{"formula": "low-cristobalite SiO2(101) with 4.9 single silanol groups per square nanometre", "case": "reaction O-Si(nPr)Cl2* + H → O-SiCl2* + C3H8 (ligand's removal by a hydrogen atom; following O-H* + Si(nPr)Cl3 → O-Si(nPr)Cl2* + HCl; the grafted Si is bonded to one O of the surface), 1.63 nm² cell", "xc": "RPBE//r2SCAN+rVV10", "remark": "not checked against measurements", "precursor-state adsorption energy before reaction (negative = bound) [eV]": 0.10, "ΔE_rxn from the separated reactants to the separated products [eV]": -1.12, "pre-desorption reaction energy, from separated reactants to adsorbed products [eV]": -0.85, "desorption energy of the gas-phase product [eV]": -0.27}
{"formula": "Si(001)-(2×1):H", "case": "reaction SnH4(g) + H* → SnH3* + H2(g) (exchange with a surface group; the molecule's Sn atom gives one of its own H atoms to the leaving group, and takes the surface's) at a surface Si atom, 2.36 nm² cell", "xc": "ωB97M-V//r2SCAN+rVV10", "remark": "not checked against measurements", "precursor-state adsorption energy before reaction (negative = bound) [eV]": -0.32, "ΔE_rxn from the separated reactants to the separated products [eV]": -0.43, "pre-desorption reaction energy, from separated reactants to adsorbed products [eV]": -0.47, "desorption energy of the gas-phase product [eV]": 0.04}
{"formula": "H-terminated Ge(100)-(2×1) (one H per dimer atom)", "case": "etch step (*Ge)GeF3 + HF(g) → *GeH + GeF4(g) (HF breaking the last Ge-Ge back bond; once the site has reacted with 2 HF), 1.28 nm² cell", "xc": "HSE06-D3(BJ)//r2SCAN+rVV10", "remark": "not checked against measurements", "adsorption energy of the pre-reaction complex (negative if exothermic) [eV]": -0.36}
{"formula": "H-covered Si(001)-2×1", "case": "reaction Si2H6(g) + H* → SiH3* + SiH4(g) (exchange with a surface group; the molecule's Si atom gives one of its own H atoms to the leaving group, and takes the surface's) at a surface Ge atom next to Si, 2.36 nm² cell", "xc": "ωB97M-V//r2SCAN+rVV10", "remark": "not checked against measurements", "precursor-state adsorption energy before reaction (negative = bound) [eV]": -0.49, "ΔE_rxn from the separated reactants to the separated products [eV]": -0.48, "pre-desorption reaction energy, from separated reactants to adsorbed products [eV]": -0.70, "desorption energy of the gas-phase product [eV]": 0.23}
{"formula": "otherwise H-covered 4H-SiC(0001) with bilayer steps", "case": "reaction N2(g) → N2* (addition to dangling bonds; one N atom bonds to each site) at an atom of a step's edge and a top atom bonded to it (bare C and bare Si), 2.62 nm² cell", "xc": "RPBE//r2SCAN+rVV10", "remark": "not checked against measurements", "precursor-state adsorption energy before reaction (negative = bound) [eV]": 0.12, "overall reaction energy, from the separated reactants to the product [eV]": 1.31}
{"formula": "H-covered InN(0001)", "case": "reaction Mg(C5H5)2(g) + H* → MgC5H5* + C5H6(g) (exchange with a surface group; the molecule's C atom bonds to the surface group's H atom, and the rest of the molecule stays on the surface) at a surface In atom, H on three top atoms in four, 1.30 nm² cell", "xc": "rev-vdW-DF2//r2SCAN+rVV10", "remark": "not checked against measurements", "precursor-state adsorption energy before reaction (negative = bound) [eV]": -0.92, "ΔE_rxn from the separated reactants to the separated products [eV]": -0.05, "pre-desorption reaction energy, from separated reactants to adsorbed products [eV]": -0.54, "desorption energy of the gas-phase product [eV]": 0.49}
{"formula": "clean (10-10) surface of AlN", "case": "reaction N2H4(g) → N2H3* + H* (dissociative adsorption; N2H3 goes to the Al atom and H to the N atom) at two bonded surface atoms (bare Al and bare N), 1.23 nm² cell", "xc": "HSE06-D3(BJ)//r2SCAN+rVV10", "remark": "not checked against measurements", "precursor-state adsorption energy before reaction (negative = bound) [eV]": -2.68, "overall reaction energy, from the separated reactants to the product [eV]": -3.72}
{"formula": "adsorbate-free m-HfO2(001)", "case": "etch step CF4(g) → CF3 (on 1 Hf and 1 O) + F (on 2 Hf) (CF4 breaking its C-F bond), 1.06 nm² cell", "xc": "RPBE//r2SCAN+rVV10", "remark": "not checked against measurements; the surface is metastable, as it has a lower form", "adsorption energy of the unreacted molecule (negative = exothermic) [eV]": 0.29, "reaction energy ΔE_r from the isolated reactants to the product [eV]": -1.60}
{"formula": "clean In0.25Ga0.75N(10-10)", "case": "reaction NH3(g) → NH2* + H* (dissociative adsorption; NH2 goes to the Ga atom and H to the N atom) at two bonded surface atoms (bare Ga and bare N), 1.39 nm² cell", "xc": "HSE06-D3(BJ)//r2SCAN+rVV10", "remark": "not checked against measurements; one random arrangement of the alloy", "precursor-state adsorption energy before reaction (negative = bound) [eV]": -1.59, "overall reaction energy, from the separated reactants to the product [eV]": -2.04}
{"formula": "step-and-terrace 4H-SiC(0001) surface, H-covered, with a step height of one bilayer", "case": "reaction Cl(g) + H* → HCl(g) (abstraction by a radical) at a surface C atom at a step's edge, 2.62 nm² cell", "xc": "HSE06-D3(BJ)//r2SCAN+rVV10 with a ωB97M-V cluster correction", "remark": "not checked against measurements; other bonds change too", "precursor-state adsorption energy before reaction (negative = bound) [eV]": -0.16, "ΔE_rxn from the separated reactants to the separated products [eV]": 0.02, "pre-desorption reaction energy, from separated reactants to adsorbed products [eV]": -0.21, "desorption energy of the gas-phase product [eV]": 0.22}
{"formula": "NH2/NH-terminated β-Si3N4(0001) (6.0 NH2 nm⁻², 6.0 NH nm⁻²)", "case": "reaction N-H* + Ir(acac)3 → N-Ir(acac)2* + Hacac (first ligand exchange), 1.50 nm² cell", "xc": "HSE06-D3(BJ)//r2SCAN+rVV10", "remark": "not checked against measurements; a structure isn't fully relaxed", "precursor-state adsorption energy before reaction (negative = bound) [eV]": -1.04, "ΔE_rxn from the separated reactants to the separated products [eV]": 0.86, "reaction energy from separated reactants to separated products, best site found [eV]": 0.74, "pre-desorption reaction energy, from separated reactants to adsorbed products [eV]": 0.01}
{"formula": "clean (0001)-oriented α-Al2O3 slab", "case": "etch step CH3F(g) → CH3 (on 1 O) + F (on 1 Al) (CH3F breaking its C-F bond), 1.37 nm² cell", "xc": "ωB97M-V//r2SCAN+rVV10", "remark": "not checked against measurements", "adsorption energy of the unreacted molecule (negative = exothermic) [eV]": -1.04, "reaction energy ΔE_r from the isolated reactants to the product [eV]": -1.89}
{"formula": "alpha-AlF3 (01-12), 6-fold coordinated site", "case": "ligand transfer F* + Hhfac → hfac* + HF, which hands hfac to a top Al atom (originally bonded to 6 F), 1.92 nm² cell", "xc": "rev-vdW-DF2//r2SCAN+rVV10", "remark": "not checked against measurements", "adsorption energy of the unreacted molecule (negative = exothermic) [eV]": -1.52, "ΔE_rxn (separated reactants → separated products) [eV]": -0.74, "energy of the adsorbed product state with respect to the separated reactants [eV]": -1.71, "desorption energy of the volatile product [eV]": 0.97, "reaction energy ΔE = E(separated products) − E(separated reactants), lowest-energy surface structure found [eV]": -0.86}
{"formula": "bare Si(001)-2×1 surface with one Sb atom buried just below the reaction site", "case": "reaction Si2H6(g) → Si2H5* + H* (dissociative adsorption) at the two atoms of one dimer (bare Si and bare Si), 2.36 nm² cell", "xc": "HSE06-D3(BJ)//r2SCAN+rVV10", "remark": "not checked against measurements; its electronic state is in doubt", "precursor-state adsorption energy before reaction (negative = bound) [eV]": -0.78, "overall reaction energy, from the separated reactants to the product [eV]": -2.58, "E(product, best site found) − E(separated reactants) [eV]": -2.85}
{"formula": "unpassivated Au(111) surface", "case": "reaction MoCl5 → MoCl4* + Cl* (dissociative adsorption), 1.16 nm² cell", "xc": "rev-vdW-DF2//r2SCAN+rVV10", "remark": "not checked against measurements", "precursor-state adsorption energy before reaction (negative = bound) [eV]": -1.08, "overall reaction energy, from the separated reactants to the product [eV]": -0.77, "E(product, best site found) − E(separated reactants) [eV]": -0.82}
{"formula": "hexagonal wurtzite ZnO(0001) surface hydroxylated with 5.6 bridge-bonded OH per nm²", "case": "reaction O-H* + SiH3(NiPr2) → O-SiH3* + HNiPr2 (first ligand exchange), 1.08 nm² cell", "xc": "r2SCAN+rVV10", "remark": "not checked against measurements; other bonds change too; the polar slab has an unscreened field", "precursor-state adsorption energy before reaction (negative = bound) [eV]": -1.44}